Computed values

Crystal & Space group & Functional & Result \\
\hline
BaNiMo$_2$O$_8$ & R$\bar{3}$ & r²SCAN+U & site-projected magnetic moment of Ni 1.71 μB \\
Li$_2$CeSbS$_4$ & Imma & r2SCAN & site-projected magnetic moment of Ce 0.99 μB \\